Calculated properties

crystal, symmetry, case, functional, remark, result
TiTaSi4, Amm2, "neutral Si vacancy (site 3 of 4), 30-atom cell, from the pure elements", DFT (PBEsol), -, E_form 0.41 eV
MgAu2PbSn2, R3m, "Ge substituting for Sn (Ge(Sn)) (3-fold site), x_Ge = 12.5%", DFT-LDA, -, DOS within ~0.4 eV of EF 0.399 states/eV per atom
ScVNO, R3m, "(11-20) surface, 6.0 Å film", DFT (PBEsol), doubtful, DOS within ~0.2 eV of EF 0.696 states/eV per atom
TaNbCr4, F-43m, "Zr substituting for Ta, 1 in 4", r2SCAN meta-GGA, -, DOS within ~0.4 eV of EF 0.916 states/eV per atom